Calculated properties

non-crystalline SiO2 with 4.1 surface OH per nm², reaction O-H* + O-Zr(NMe2)3* → (O)2Zr(NMe2)2* + HNMe2 (later ligand exchange; following O-H* + Zr(NMe2)4 → O-Zr(NMe2)3* + HNMe2; the grafted Zr is bonded to one O of the surface), surface supercell of 1.45 nm² by transition-state theory on ωB97M-V//r²SCAN+rVV10 (remark: r2SCAN+rVV10 missed its lab check on barriers; may be largely strain; one patch of a glass that a learned potential made) → log10 of the rate constant of crossing the barrier in s⁻¹ (100 °C) 11.0, log10 of the rate constant of crossing the barrier in s⁻¹ (200 °C) 11.3, log10 of the rate constant of crossing the barrier in s⁻¹ (300 °C) 11.5, log10 of the rate constant of crossing the barrier in s⁻¹ (400 °C) 11.7